Calculated properties

| compound | case | method | remark | lowest formation energy plus long-range migration barrier (charge +1) [eV] |
|---|---|---|---|---|
| low-density a-InGaZnO4 (5.53 g/cm³) with interstitial H | number of atoms: 168, sample index: 3, Fermi level: CBM, reference: ½H2 | HSE | a learned potential made the glass; the activation energy is too high, to judge by measurements | 0.30 |